Relaxed structures from a DFT study of Sn on Si's site near the interface of SiO2 on Si3N4

They can include metastable forms and reference structures, such as a clean host or a free molecule. Learned potentials proposed many of the starting structures, and made any amorphous part.

A periodic cell (H11N81O75Si96Sn, charge -1, net moment 1 μB), relaxed in HSE06:
264
Lattice="11.3 0 0 0 11.3 0 0.0291 0.0511 25.4063" pbc="T T T"
Si 1.068 8.026 0.018
O 8.461 8.938 0.057
O 6.342 10.214 0.155
O 9.065 5.906 0.339
N 1.864 6.619 0.343
Si 6.919 8.697 0.277
Si 3.23 9.804 0.309
O 10.537 10.645 0.367
N 10.737 7.93 0.458
Si 9.625 2.216 0.712
O 5.024 6.028 0.772
N 4.254 8.484 0.813
N 1.696 9.363 0.902
Si 1.131 1.93 1.005
O 11.074 2.872 0.972
Si 3.47 3.866 1.106
Si 6.1 4.861 1.054
N 3.797 11.211 1.096
N 8.318 3.098 1.292
Si 5.524 10.966 1.29
O 2.542 2.558 1.424
Si 10.049 6.641 1.392
N 6.266 1.1 1.621
N 5.067 3.575 1.679
N 9.249 0.864 1.892
Si 1.577 6.163 1.899
N 6.661 8.039 1.862
Si 10.632 11.144 1.938
N 11.247 5.539 1.977
Si 7.77 1.628 2.107
N 2.737 4.949 2.237
N 0.702 0.882 2.272
N 7.122 5.323 2.396
Si 5.064 8.494 2.377
Si 1.333 9.228 2.586
Si 5.5 2.243 2.683
Si 8.046 3.935 2.771
N 5.228 10.13 2.821
Si 7.417 6.952 2.936
N 9.175 7.11 2.892
N 11.001 9.78 2.892
Si 3.769 11.075 2.878
H 10.303 9.047 2.95
N 1.51 7.571 3.065
N 7.059 2.616 3.409
Si 11.022 4.63 3.41
H 3.608 7.008 3.462
N 2.413 10.217 3.527
N 4.29 1.334 3.602
N 0.928 3.444 3.707
N 9.518 3.875 3.703
N 4.429 7.546 3.683
Si 0.734 1.726 3.833
Si 2.442 4.261 3.76
H 9.736 1.843 4.054
N 10.492 1.336 4.482
Si 9.681 6.71 4.518
N 11.191 5.998 4.628
N 6.848 7.381 4.578
N 2.458 5.684 4.665
Si 1.37 6.924 4.681
N 1.972 1.168 4.931
N 3.459 3.548 4.96
Si 3.537 1.89 5.088
N 8.465 5.551 5.115
Si 5.262 7.223 5.138
Si 1.911 10.743 5.099
H 7.417 2.493 5.178
Si 9.062 4.012 5.418
N 0.343 10.43 5.677
Si 10.302 0.325 5.779
N 9.285 7.776 5.837
N 8.075 2.717 5.938
Si 3.32 5.001 5.911
Si 7.806 6.844 5.909
N 4.878 5.683 6.006
N 1.886 7.69 6.188
N 3.078 10.15 6.248
H 10.908 4.947 6.315
N 8.939 10.688 6.265
H 5.562 10.681 6.419
N 5.081 8.284 6.546
N 10.217 4.269 6.615
N 4.192 1.546 6.674
Si 3.371 8.526 6.779
Si 9.308 9.085 6.873
Si 4.288 11.143 6.961
N 10.736 0.851 7.33
N 2.294 5.168 7.337
Si 5.803 5.28 7.408
N 7.018 6.557 7.386
Si 0.365 10.643 7.377
Si 7.486 2.497 7.525
N 6.08 3.551 7.637
Si 1.851 6.792 7.711
N 7.708 9.165 7.724
Si 7.995 10.897 7.731
Si 6.341 8.137 7.829
N 6.814 0.875 7.908
N 10.771 9.286 7.943
N 1.643 0.211 8.141
Si 4.695 2.554 8.07
Si 10.275 3.792 8.213
N 0.609 3.157 8.268
N 3.181 7.69 8.312
Si 0.549 1.496 8.407
N 8.943 2.72 8.49
Si 1.98 4.07 8.603
N 4.228 10.854 8.693
N 4.918 5.544 8.833
N 3.286 3.094 8.872
N 0.607 6.953 8.921
Si 5.679 0.378 9.221
N 8.889 11.161 9.176
Si 0.257 8.602 9.282
Si 4.314 7.017 9.42
N 5.635 8.147 9.448
Si 2.609 10.97 9.422
Si 9.424 1.458 9.559
N 10.241 4.863 9.556
H 5.299 4.988 9.588
N 5.111 1.865 9.698
N 1.707 9.547 9.855
N 11.102 1.27 9.965
N 1.729 4.839 10.139
H 9.385 4.849 10.089
Si 0.265 5.743 10.175
N 6.479 10.653 10.288
Si 3.577 2.297 10.399
N 2.423 0.993 10.661
Si 8.065 11.182 10.662
Si 5.888 9.137 10.823
N 10.92 8.676 10.878
N 8.458 1.577 10.961
N 3.884 6.488 11.019
H 8.813 7.035 11.024
Si 2.942 5.021 11.329
Si 0.665 0.857 11.359
Si 1.188 9.208 11.448
N 3.67 3.47 11.704
N 11.184 6.248 11.819
Si 9.988 7.532 11.753
O 7.068 8.742 11.905
N 4.494 9.158 11.898
N 8.717 10.76 12.222
Si 3.781 7.628 12.301
N 0.96 10.671 12.26
N 2.055 8.012 12.385
Si 9.092 1.173 12.474
N 10.799 1.587 12.587
O 2.247 5.415 12.76
Si 1.168 6.613 12.914
O 5.595 4.719 12.955
Si 7.455 9.932 12.988
N 6.102 11.051 13.018
Si 4.509 3.518 13.256
N 9.611 8.149 13.31
Si 4.631 10.225 13.294
H 10.185 8.958 13.52
O 3.284 11.105 13.495
O 8.034 1.649 13.64
O 5.394 2.223 13.587
N 4.661 7.043 13.748
Si 1.723 10.738 13.776
Si 6.512 1.139 13.935
Si 6.006 5.947 13.925
O 7.454 6.735 13.893
Si 0.114 1.864 14.133
O 1.134 3.103 14.248
O 0.847 6.883 14.493
Si 8.412 7.926 14.514
O 0.973 0.575 14.601
O 3.572 3.703 14.615
N 7.577 9.432 14.639
O 1.52 9.425 14.663
N 4.86 9.534 14.878
O 10.223 2.059 15.181
Si 4.523 7.911 15.236
O 6.191 5.153 15.337
O 6.405 0.524 15.448
Si 2.223 3.288 15.449
Si 1.534 8.021 15.444
Si 6.287 10.188 15.617
O 3.053 7.63 15.817
O 9.109 7.74 15.957
O 2.391 1.878 16.286
O 5.627 7.387 16.331
O 1.54 4.381 16.486
Si 6.321 5.958 16.731
Si 10.216 1.952 16.785
O 10.509 5.8 16.861
O 0.824 8.24 16.867
O 8.717 1.554 17.157
O 6.119 9.967 17.224
O 0.063 0.941 17.286
O 7.816 6.095 17.343
Si 9.294 6.787 17.251
Si 1.67 0.884 17.407
Si 0.203 4.65 17.414
O 10.564 3.354 17.455
O 1.959 10.564 17.502
O 5.46 5.118 17.767
Si 1.224 9.226 18.108
O 4.635 2.788 18.446
Si 7.937 1.782 18.543
O 7.233 3.24 18.604
Si 5.807 10.757 18.615
O 6.801 0.692 18.68
O 9.652 7.507 18.668
O 4.357 0.154 18.799
O 2.233 1.549 18.773
Si 5.762 3.904 18.778
O 11.103 9.666 18.75
O 0.55 5.002 18.932
Si 3.792 1.625 19.199
O 2.108 8.352 19.173
Si 9.973 8.838 19.569
O 9.013 1.473 19.691
O 8.551 9.569 19.756
O 6.024 9.794 19.901
O 5.688 4.606 20.216
O 3.806 6.54 20.341
Si 0.714 4.933 20.537
Si 2.471 7.466 20.513
O 3.87 2.061 20.75
O 1.855 3.82 20.783
Si 7.353 9.804 20.84
O 1.252 6.438 20.896
O 10.581 8.751 21.079
Si 8.894 0.975 21.23
Si 4.831 5.581 21.183
O 10.657 4.482 21.345
O 7.595 11.301 21.461
Si 3.085 3.183 21.617
O 10.157 11.34 21.578
O 2.784 8.517 21.704
O 8.826 2.404 21.991
O 5.857 6.471 22.021
O 7.282 8.662 21.975
O 3.998 4.468 22.052
Si 10.807 9.983 22.155
O 1.079 10.33 22.357
Si 10.005 3.44 22.468
O 11.161 2.363 22.814
O 2.534 2.391 22.881
Si 6.86 7.379 22.912
Si 2.159 9.283 22.98
O 8.151 6.453 23.266
O 10.101 9.526 23.527
Si 1.173 2.584 23.731
O 9.322 4.239 23.704
O 1.217 8.269 23.818
O 3.846 6.942 23.864
Sn 2.346 5.558 24.058
O 3.19 9.93 24.06
O 0.965 4.07 24.276
Si 8.369 5.334 24.438
N 6.244 7.832 24.434
H 9.504 1.756 24.759
O 1.254 1.442 24.891
O 3.554 4.253 24.974
O 6.944 4.786 25.022
Si 4.753 7.282 25.118
Si 9.991 9.333 25.128

A periodic cell (H11N81O75Si96Sn, charge -2), relaxed in HSE06:
264
Lattice="11.3 0 0 0 11.3 0 0.0291 0.0511 25.4063" pbc="T T T"
Si 1.064 8.007 0.005
O 6.356 10.218 0.168
N 1.856 6.606 0.328
Si 6.897 8.685 0.266
Si 3.215 9.802 0.304
O 9.039 5.919 0.364
N 10.726 7.93 0.449
O 10.468 10.641 0.37
Si 9.531 2.185 0.742
O 5.05 6.073 0.805
N 4.243 8.484 0.803
Si 1.104 2.114 0.878
N 1.681 9.355 0.885
O 10.909 2.868 1.115
Si 3.457 3.843 1.079
Si 6.076 4.86 1.058
N 3.793 11.2 1.088
N 8.216 3.064 1.3
Si 5.509 10.949 1.297
Si 10.044 6.652 1.398
O 2.589 2.508 1.482
N 6.221 1.089 1.647
N 5.054 3.584 1.703
N 9.189 0.827 1.919
Si 1.573 6.16 1.877
N 6.663 8.049 1.863
Si 10.648 11.188 1.915
N 11.236 5.549 1.971
Si 7.72 1.598 2.149
N 0.689 0.958 2.207
N 2.724 4.942 2.22
N 7.109 5.321 2.405
Si 5.049 8.482 2.362
Si 1.317 9.232 2.567
Si 5.465 2.246 2.696
Si 8.006 3.917 2.773
N 5.203 10.113 2.826
Si 7.41 6.951 2.929
N 9.167 7.115 2.9
H 10.291 9.101 2.935
N 11.005 9.818 2.882
Si 3.748 11.076 2.865
N 1.493 7.577 3.056
N 7.022 2.604 3.449
Si 11.004 4.618 3.384
H 3.634 6.945 3.442
N 2.395 10.219 3.515
N 4.276 1.317 3.619
N 0.914 3.455 3.711
N 9.492 3.877 3.688
Si 2.43 4.258 3.737
N 4.422 7.529 3.673
Si 0.724 1.73 3.766
H 9.715 1.731 3.963
N 10.491 1.348 4.474
Si 9.678 6.703 4.517
N 11.184 5.991 4.625
N 6.845 7.376 4.581
N 2.454 5.684 4.652
Si 1.36 6.921 4.659
N 1.942 1.174 4.921
N 3.447 3.546 4.95
Si 3.507 1.887 5.077
N 8.468 5.545 5.136
Si 5.256 7.219 5.126
Si 1.893 10.751 5.077
H 7.406 2.495 5.169
Si 9.062 3.997 5.4
N 0.333 10.423 5.676
Si 10.304 0.332 5.761
N 9.28 7.775 5.84
N 8.066 2.714 5.936
Si 3.311 4.997 5.892
Si 7.803 6.84 5.909
N 4.868 5.682 6.003
N 1.879 7.686 6.178
N 3.062 10.154 6.239
H 10.932 4.902 6.277
N 8.938 10.695 6.259
H 5.55 10.685 6.415
N 5.071 8.286 6.537
N 10.232 4.237 6.592
N 4.171 1.549 6.674
Si 3.358 8.529 6.76
Si 9.302 9.089 6.862
Si 4.272 11.145 6.949
N 10.731 0.853 7.324
N 2.289 5.167 7.33
Si 5.793 5.282 7.401
N 7.007 6.561 7.388
Si 0.359 10.644 7.368
Si 7.478 2.501 7.517
N 6.071 3.553 7.638
Si 1.847 6.791 7.695
N 7.698 9.172 7.718
Si 7.989 10.901 7.718
Si 6.33 8.143 7.814
N 6.807 0.877 7.904
N 10.762 9.292 7.945
N 1.636 0.209 8.14
Si 4.686 2.553 8.059
Si 10.274 3.79 8.194
N 0.607 3.156 8.275
N 3.173 7.694 8.303
Si 0.545 1.496 8.398
N 8.936 2.727 8.489
Si 1.978 4.072 8.595
N 4.223 10.852 8.686
N 4.91 5.546 8.829
N 3.283 3.099 8.872
N 0.607 6.956 8.916
Si 5.672 0.378 9.21
N 8.881 11.165 9.17
Si 0.255 8.603 9.273
Si 4.306 7.021 9.408
N 5.627 8.152 9.442
Si 2.607 10.969 9.414
Si 9.421 1.461 9.548
N 10.238 4.868 9.54
H 5.294 4.993 9.583
N 5.104 1.863 9.693
N 1.707 9.547 9.852
N 11.098 1.267 9.961
N 1.725 4.84 10.135
H 9.38 4.851 10.068
Si 0.262 5.745 10.162
N 6.471 10.658 10.287
Si 3.574 2.296 10.391
N 2.421 0.992 10.659
Si 8.059 11.188 10.654
Si 5.885 9.139 10.814
N 10.92 8.676 10.874
N 8.458 1.58 10.957
N 3.882 6.489 11.012
H 8.81 7.038 11.025
Si 0.666 0.855 11.349
Si 2.94 5.022 11.32
Si 1.187 9.206 11.441
N 3.668 3.471 11.699
Si 9.989 7.533 11.747
N 11.182 6.247 11.813
O 7.066 8.744 11.9
N 4.495 9.157 11.899
N 8.715 10.762 12.215
Si 3.781 7.626 12.295
N 0.961 10.669 12.257
N 2.055 8.012 12.382
Si 9.092 1.173 12.466
N 10.8 1.583 12.584
O 2.247 5.415 12.754
O 5.598 4.718 12.948
Si 1.167 6.612 12.906
Si 7.457 9.931 12.982
N 6.104 11.05 13.019
Si 4.508 3.519 13.247
N 9.617 8.151 13.306
Si 4.635 10.221 13.294
H 10.189 8.963 13.511
O 3.289 11.099 13.495
O 8.033 1.651 13.633
O 5.393 2.224 13.585
N 4.668 7.042 13.742
Si 1.727 10.733 13.769
Si 6.512 1.139 13.931
Si 6.014 5.949 13.913
O 7.461 6.74 13.879
Si 0.114 1.854 14.13
O 1.122 3.101 14.258
O 0.849 6.881 14.488
Si 8.42 7.927 14.51
O 0.985 0.574 14.595
O 3.569 3.705 14.605
N 7.584 9.433 14.637
O 1.522 9.421 14.658
N 4.868 9.533 14.881
O 10.216 2.019 15.176
Si 4.532 7.908 15.231
O 6.213 5.155 15.323
O 6.41 0.526 15.445
Si 2.224 3.287 15.448
Si 1.54 8.017 15.44
Si 6.295 10.189 15.62
O 3.059 7.625 15.806
O 9.117 7.727 15.951
O 2.407 1.877 16.279
O 5.635 7.381 16.325
O 1.548 4.379 16.487
Si 6.332 5.951 16.723
Si 10.225 1.938 16.782
O 10.53 5.81 16.893
O 0.837 8.24 16.864
O 8.74 1.52 17.178
O 6.137 9.976 17.23
O 0.086 0.948 17.287
O 7.824 6.095 17.343
Si 9.303 6.791 17.259
Si 1.693 0.883 17.405
O 10.551 3.36 17.414
Si 0.213 4.64 17.427
O 1.978 10.563 17.49
O 5.461 5.096 17.736
Si 1.251 9.222 18.108
O 4.649 2.789 18.488
Si 7.957 1.786 18.559
O 7.251 3.243 18.573
Si 5.827 10.763 18.629
O 6.82 0.699 18.699
O 9.65 7.526 18.668
O 11.13 9.663 18.749
O 4.375 0.155 18.801
O 2.251 1.547 18.77
Si 5.783 3.909 18.777
O 0.576 4.928 18.947
Si 3.802 1.619 19.228
O 2.154 8.355 19.156
Si 9.992 8.849 19.576
O 9.024 1.516 19.722
O 8.576 9.593 19.762
O 6.054 9.813 19.919
O 5.76 4.647 20.191
O 3.819 6.511 20.337
Si 2.498 7.457 20.505
Si 0.75 4.92 20.563
O 3.857 2.019 20.78
O 1.881 3.797 20.816
O 1.258 6.449 20.834
Si 7.385 9.82 20.861
O 10.6 8.761 21.08
Si 4.86 5.568 21.184
Si 8.95 0.992 21.258
O 10.666 4.506 21.341
O 7.65 11.315 21.484
O 10.225 0.065 21.573
Si 3.103 3.162 21.668
O 2.803 8.506 21.691
O 4.09 4.405 22.022
O 5.867 6.489 22.007
O 7.299 8.674 21.984
O 8.931 2.4 22.051
Si 10.845 9.988 22.163
O 1.12 10.323 22.335
Si 10.061 3.495 22.511
O 2.592 2.339 22.935
O 11.294 2.554 22.913
Si 6.85 7.392 22.925
Si 2.179 9.259 22.981
O 8.143 6.466 23.276
O 10.112 9.548 23.518
O 9.36 4.293 23.731
O 1.199 8.278 23.805
Si 1.277 2.376 23.871
O 3.793 6.916 23.862
Sn 2.262 5.468 23.99
O 3.205 9.918 24.051
N 6.201 7.837 24.424
Si 8.356 5.357 24.458
H 9.452 1.744 24.774
O 1.174 1.15 24.935
O 1.285 3.501 25.006
O 3.672 4.323 24.982
O 6.935 4.793 25.022
Si 4.702 7.261 25.1
Si 9.972 9.327 25.12
O 8.466 8.934 25.38
